## HfSSe (P3m1, #156), +1% biaxial strain in the (0001) plane
PBE+D3(BJ) results
strain normal to the (0001) plane: -0.405 %

## MgZn2O3 (P3m1, #156), +2.25% biaxial strain in the (0001) plane
DFT-PBE results
strain normal to the (0001) plane: -2.393 %